Computed values

When an O atom (bonded to 3 In; 3.56 Å from the defect) at an O vacancy (charge 0; the missing O was bonded to 2 In and 1 Ga; nearest metals Ga at 1.5 Å, In at 1.9 Å, In at 2.4 Å, In at 3.2 Å and Ga at 3.3 Å) in amorphous In-Ga oxide (In:Ga = 2:1) is calculated with LAK on r2SCAN geometries (remark: such values missed their lab check; a learned potential made the glass), the electric quadrupole coupling constant C_Q of the O-17 nucleus is 5.88 MHz. We ran r²SCAN on a Zn atom (neighbours O at 1.92, 1.95, 1.98 and 2.04 Å; nearest metal Ga at 2.90 Å) in amorphous gallium zinc oxide with an atomic Ga:Zn ratio of 5:1 (defect-free quenched configuration #7) (remark: not checked against measurements; a learned potential made the glass) and found that its Zn 1s binding energy shift without final-state effects, relative to the Zn average in the defect-free film is 0.20 eV. When cerium-doped α-Ga2O3, R-3c, with Ce substituting for 1.56% of the Ga atoms (6.5×10²⁰ /cm³) (neutral dopants in a periodic supercell, undoped r2SCAN lattice parameters, without SOC) is calculated with LAK on r2SCAN geometries (remark: not checked against measurements; dopant states pin the Fermi level, so the carrier count is an estimate), the E_F − E_C is 0.252 eV. When the (Cd(Ga) + Zn(Ga)) complex in wurtzite gallium(III) nitride [P63mc, hexagonal] (charge -1, spin 1/2, about C1 symmetry, nucleus: Cd with 4 N at 2.15 to 2.22 Å, part of the defect, 2.22 Å from the atom with the most spin) is calculated with HSE06, the net spin within the atom's Voronoi cell is 0.041 electrons, the local s-channel spin population (PAW-sphere projection) is -0.011 electrons, the integrated p spin density inside the atomic PAW sphere is 0.024 electrons, the atomic d spin population ρ_d (PAW sphere) is 0.034 electrons and the N_f↑ − N_f↓ in the atom's PAW sphere is 0.003 electrons. When aqueous H2O2 oxidation of Si–H in Si(SiH3)3-H with HF present, a cluster model of Si (+3 explicit H2O, [preassociated etchant] = 1 M, one-step oxidation) is calculated with ωB97M-V/SMD//B3LYP-D4 (remark: this method missed its lab check), the Gibbs energy of activation Δ‡G from separate reactants (T = 25 °C, making Si–O and H–O, breaking Si–H and O–O, transferring 4 H) is 146.0 kJ mol⁻¹. When fluorinated cubic bixbyite Y2O3(111) (initial bridging F density 3.1 nm⁻²) at an adsorbed HF coverage of 4.1 nm⁻² (1.94 nm^2 surface supercell) is calculated with r2SCAN+rVV10 (remark: a rebuilt layer, which a real surface needn't reach; from a provisional projection), the bond-averaged H-O ICOHP for added H atoms with O coordination number 1 is -9.38 eV and the mean ICOBI per H–O bond, added H with 1 O neighbours is 0.81. When a near-interface Ge vacancy in SiO2/Si0.5Ge0.5(001) (Si0.5Ge0.5 pseudomorphic to Si) (distance into Si0.5Ge0.5 from interface 2: 9.1 Å, first coordination shell of 2 Ge and 2 Si) is calculated with HSE06 (remark: one site in one model; this method missed its lab check), the isotropic Si-29 hyperfine coupling constant of the atom with the largest spin density, charge state +1 is -343.4 MHz. We ran rev-vdW-DF2 on the band of the O-H stretch of weakly hydrogen-bonded OH bonded to Si (the higher in wavenumber of 2 such; 2 modes per cell) at the reacting site after the step Sn-O-H* + HfCl4 → Sn-O-HfCl3* + HCl (earlier: SnCl4 binds at O-H and loses Cl as HCl, then H2O replaces the grafted group's Cl with OH, releasing HCl (three times)) on Q³ α-cristobalite SiO2(101) surface (4.9 SiOH nm⁻²) (supercell cross-section 1.6 nm²) (remark: the product may have lower forms) and found that its average bond length for the stretching mode is 0.977 Å. When O vacancy in the vicinity of the a-SiO2/a-La2O3 interface (2.4 Å into the amorphous La2O3 from interface 1, total charge 0, reaction: the O vacancy + H2 → 2 H on its cations) is calculated with r²SCAN (remark: one path at one site in one model; a doubtful saddle; no saddle lies above both ends; a lower spin state wasn't relaxed; not checked against measurements), the apparent activation energy relative to the separated neutral site and gas-phase H2 is 0.14 eV. We ran LAK on r2SCAN geometries on an O atom (bonded to 2 In and 1 Ga; 2.98 Å from the defect) at an O vacancy holding one H (charge +1; as H on metal; the missing O was bonded to 1 In and 2 Ga; nearest metals Ga at 1.9 Å, Ga at 1.9 Å, In at 2.4 Å, In at 3.4 Å and Ga at 3.5 Å) in amorphous indium gallium oxide with an atomic In:Ga ratio of 1:1 (remark: such values missed their lab check; a learned potential made the glass) and found that its electric quadrupole coupling constant C_Q of the O-17 nucleus is 5.08 MHz. When the Pb(Ge) defect in α-quartz germania [P3121, trigonal] is calculated with r2SCAN with HSE06 band edges, the highest stable charge q is 1 e and the lowest charge state that is stable is -2 e. When the (Au(Si) + Ga(Si)) complex in diamond cubic silicon (charge -1, spin 1/2, about Cs symmetry, nucleus: Si with 4 Si at 2.36 Å, 3.83 Å from the atom with the most spin, mean of 2 alike) is calculated with r2SCAN on HSE06 geometries (remark: the isotropic part lacks core polarization), the isotropic part of the ²⁹Si hyperfine tensor is -29.5 MHz and the ²⁹Si anisotropic hyperfine parameter b (with A∥ = a + 2b) is -4.20 MHz. We ran r²SCAN on a Ga atom (bonded to 4 O; 3.55 Å from the defect) at an O vacancy holding one H (charge +1; as H on metal; the missing O was bonded to 2 In and 2 Ga; nearest metals Ga at 1.9 Å, In at 2.3 Å, Ga at 2.5 Å, In at 2.8 Å and Ga at 3.6 Å) in In-Ga-Zn oxide (amorphous, 2:3:1 metal atomic ratio) (remark: not checked against measurements; a learned potential made the glass; without the cell's charged background, about 0.2 eV higher per unit of positive charge; with the core hole its sign may differ) and found that its Ga 1s binding energy shift without final-state effects, relative to the Ga average in the defect-free film is -0.03 eV and its initial-state chemical shift of the Ga 1s XPS binding energy from the same atom's defect-free value is 0.08 eV. When a vertically stacked bilayer of PtSSe over ZrS2 (PtSSe ordered Se-Pt-S from below) in AbC CbA stacking (bottom-up stacking notation, uppercase anions, strained into a commensurate 1×1 cell) is calculated with r2SCAN+rVV10 (remark: not checked against measurements), the ΔE vs. AbC AcB stacking is 76.40 meV per unit cell, the interlayer distance between facing atomic planes is 3.664 Å and the electrostatic potential step Δφ across the slab (vacuum above minus below) is -537.3 mV. When a top Sn atom (originally bonded to 5 O and 1 F) carrying 3 C2H5 (the surface has 3 F fewer) on fluorinated (110) surface of rutile SnO2 bearing 9.3 F atoms per nm² (1.29 nm^2 surface supercell) is calculated with r2SCAN+rVV10 (remark: a state may be metastable; sensitive to the slab's thickness), the Bader charge of the Sn atom is 1.67 e, the sum of the Bader charges of the ligands is -0.83 e, the outward displacement of the Sn atom is 2.60 Å, the shortest Sn–surface bond length is 2.17 Å and the residual coordination number of the Sn atom to the surface is 1. When Mg/Si co-substituted wurtzite Al0.67Sc0.33N with cation-site fractions of 4.17% Mg and 4.17% Si (0 GPa, one Al28Sc16Si2Mg2N48 quasirandom supercell, spatially uniform +P to −P switching through P6_3/mmc) is calculated with PBEsol (remark: the same calculation in r2SCAN+rVV10 missed its lab check; real films switch at far lower fields), the intrinsic switching field from the maximum slope of the energy path, forward is 8.5 MV/cm and the E_c (intrinsic, max. path slope, backward) is 8.8 MV/cm. We ran HSE06 on Be on Ga's site in β-Ga2O3 [C2/m] (charge +1, spin 1, on the Ga site with 4 O at a mean 1.84 Å, about C1 symmetry, nucleus: O with 3 Ga at 1.87 to 1.99 Å, 4.65 Å from the atom with the most spin) (remark: a lower, rearranged state exists) and found that its ¹⁷O A_iso is -23.6 MHz, its anisotropic ¹⁷O hyperfine coupling constant b (A∥ = a + 2b) is -18.0 MHz, its quadrupolar coupling constant χ of oxygen-17 is 1.66 MHz, its asymmetry parameter of the electric-field-gradient (EFG) tensor is 0.02, its net spin within the atom's Voronoi cell is 0.211 electrons and its local s-channel spin population (PAW-sphere projection) is 0.007 electrons. We ran ωB97M-V/SMD//B3LYP-D4 on the second transition state in the aqueous oxidation of the Ge-H bond of Ge(GeH3)F2-H (a cluster model of germanium) by peracetic acid (3 further explicit waters, etchant at 1 mol/L, multistep oxidation; at this point: H-O forms, Ge-H breaks, O-O breaks and H transfer) (remark: probably too high, as this functional overestimates saddles with a long O-O bond) and found that its Wiberg bond index of the Ge–H bond to the leaving group is 0.58, its intrinsic atomic orbital partial charge on the central germanium atom is 1.20 e and its partial charge on the leaving hydrogen from intrinsic atomic orbital analysis is -0.06 e. We ran r2SCAN molecular dynamics on the recoil ejection of AlF from the surface of reconstructed F-terminated a-Al2O3 surface (single trajectory, E_recoil = 20.1 eV, AlF with its bridging ligands kicked collectively along the outward normal, 3 Al–O + 1 F–Al bonds to the surface, Al depth 2.74 Å below the top atom, cell area 1.11 nm², 0 K) (remark: a learned potential made the glass) and found that its AlFO exit angle relative to the normal as it clears the surface is 66 deg, its lateral kinetic energy of AlFO as it clears the surface is 2.68 eV, its rovibrational kinetic energy of AlFO as it clears the surface is 0.90 eV, its slab kinetic energy at the moment of AlFO escape is 3.29 eV and its maximum atomic displacement in the slab as the AlFO clears the surface is 0.76 Å. We ran LAK on r2SCAN geometries on an O atom (bonded to 4 In; 3.16 Å from the defect) at an O vacancy holding two H (charge 0; as two H on metals; the missing O was bonded to 4 In; nearest metals In at 1.9 Å, In at 2.1 Å, In at 2.4 Å, In at 2.6 Å and In at 3.4 Å) in amorphous indium zinc oxide with an atomic In:Zn ratio of 2:1 (remark: such values missed their lab check; a learned potential made the glass) and found that its electric quadrupole coupling constant C_Q of the O-17 nucleus is 1.34 MHz. When S/ZrN(100) with 14.3 S atoms nm⁻² adsorbed on the originally clean surface (0.84 nm^2 surface supercell) is calculated with r2SCAN+rVV10 (remark: a rebuilt layer, which a real surface needn't reach; its electronic state is in doubt; the slab may be too thin), the average Bader charge, before surface modification, on surface Zr atoms that receive 1 added S is 1.91 e, the mean atoms-in-molecules (AIM) Bader charge after the modification for surface Zr having 1 added S in its coordination shell is 2.34 e, the initial mean bond distance to back-bonded N neighbors, intact bonds, for surface Zr that takes up 1 added S is 2.291 Å and the final mean length of surviving Zr–N back bonds at surface Zr coordinated by 1 added S is 2.241 Å. We ran r²SCAN on chromium diffusing by the vacancy mechanism in vanadium mononitride (VN) [P-6m2, hexagonal] (occupying the V lattice site, associated with a missing V atom) (remark: this method missed its lab check) and found that its activation energy of diffusion at a fixed vacancy concentration is 2.46 eV. We ran rev-vdW-DF2 on an ordered monolayer of the carboxylic acid C19H38O2 (R-COOH → RCOO* + ½ H2, R = octadecyl) on bare Nb(110) (3.72 molecules per nm², 2 per cell) (remark: not checked against measurements) and found that its work function of the bare surface is 4.68 eV. We ran HSE06 on r2SCAN geometries on a Ga atom (bonded to 4 O; 3.55 Å from the defect) at an O vacancy holding one H (charge -1; as H on metal; the missing O was bonded to 3 Ga; nearest metals Ga at 1.8 Å, Ga at 1.8 Å, Ga at 2.6 Å, Ga at 3.4 Å and Ga at 3.5 Å) in amorphous indium gallium oxide with an atomic In:Ga ratio of 1:5 (remark: such values missed their lab check; a learned potential made the glass; metals trap two of the electrons, and in HSE06 such forms are almost never as stable as charge +1; includes a lasting rearrangement of the glass) and found that its ⁷¹Ga quadrupolar coupling constant C_Q is 18.3 MHz. We ran DLPNO-CCSD(T)/CBS//B3LYP-D4 plus ωB97M-V/SMD solvation on the H3PO4-assisted hydrolysis of the Si–H bond in SiH3-H in aqueous solution (3 more waters included explicitly, 1 mol dm⁻³ etchant, proceeds directly with no adduct) (remark: this method missed its lab check) and found that its largest free energy barrier at 25 °C measured from the reactants or any preceding minimum is 142.7 kJ mol⁻¹ and its lg(k/s⁻¹) per bond from Eyring theory at 25 °C and c(etchant) = 1 mol/L is -12.2. We ran BEEF-vdW on rescaled rev-vdW-DF2 geometries on H in place of one Al atom in the top plane of the Al-terminated NiAl(100) surface (H sits at the side of the vacancy, whose formation is included) (remark: the same calculation in rev-vdW-DF2 missed its lab check on pure metals; the clean slab may be magnetic; metastable, as the impurity lies lower away from the site) and found that its energy to substitute H for Al, with H from ½ H2(g) and Al returned to Al(s) is 0.89 eV. We ran harmonic transition-state theory on optB88-vdW//rev-vdW-DF2 on the reaction AlH3(N(CH3)3)* → AlH3* + N(CH3)3* on Al-terminated RuAl(100) precovered with 2.5 (EtCp) per nm² (cell cross-section 1.61 nm^2) (remark: the same calculation in rev-vdW-DF2 missed its lab check on clean surfaces' barriers; the barrier may be too high, as the path starts above the reactants' lowest state; the layer rearranges into a higher form than its reference, and a lower one may exist; the search may have missed a lower arrangement of the layer; any barrier to entering the layer is left out; only an estimate, as no saddle converged; may be too fast, as any rise to the separated fragments isn't counted) and found that its log₁₀ of the reaction probability per gas-surface collision at 300 °C, without blocking by the layer is 0.0. When Sn_Ga at the As core of the perfect 60° dislocation in gallium(III) arsenide (GaAs) [F-43m, cubic] (Burgers vector 1/2⟨110⟩, line along ⟨110⟩, glide plane (111), core structure: glide set, with a 5/7 ring and a single period, one defect per 16.0 Å of line) is calculated with r²SCAN, the d_min(Sn–X) in bulk, X = any neighboring atom, charge state +1 is 2.60 Å and the Löwdin partial charge of Sn in the bulk for the +1 charge state is 0.50 e. When F-covered Au(100) at a coverage of 8.9 F atoms/nm², starting from the clean surface (1.34 nm^2 surface supercell) is calculated with r2SCAN+rVV10 (remark: a rebuilt layer, which a real surface needn't reach; from a provisional projection), the average ICOHP per intact Au–Au back bond before the surface is modified, for a lifted surface Au that goes on to bind 2 added F is -0.83 eV and the modified-surface mean ICOHP for the intact backbonds to Au at a lifted surface Au atom that binds 2 of the introduced F atoms is -0.81 eV. When one impact of a neutral 25 eV Xe atom on ML WSe2 (incident along the normal, aimed at a point 0.1 Å from the highest W atom, on a line that passes 1.84 Å from Se at the top and 1.87 Å from Se at the top, slab at 0 K, at the moment of the greatest force on the projectile) is calculated with r2SCAN molecular dynamics (remark: one trajectory, not a mean), the force on the incident particle is 21.0 eV/Å, the projectile–Se nearest-neighbor distance is 2.31 Å, the height of the topmost host atom minus that of the projectile is -1.02 Å and the kinetic energy (KE) of the impinging particle is 7.26 eV. We ran r2SCAN+rVV10 on rev-vdW-DF2 geometries on an ordered monolayer of the carboxylic acid C13H23F3O2 (R-COOH → RCOO* + ½ H2, R = 12,12,12-trifluorododecyl) on bare Co(0001) (3.81 molecules per nm², 1 per cell) (remark: not checked against measurements; uncertain by about 0.2 μB) and found that its change in the ferromagnetic slab's spin magnetic moment on monolayer formation is 0.4 μB per molecule. When interstitial Na at the C core of the vacancy-type Frank partial dislocation in silicon carbide (SiC) [P63mc, hexagonal] (4H polytype, b = 1/4[0001], line direction ⟨11-20⟩, fault plane (0001), lowest-energy core found, one defect every 12.3 Å along the line) is calculated with r²SCAN, the d_min(Na–X) in bulk, X = any neighboring atom, charge state +1 is 2.09 Å and the Löwdin partial charge of Na in the bulk for the +1 charge state is 0.82 e.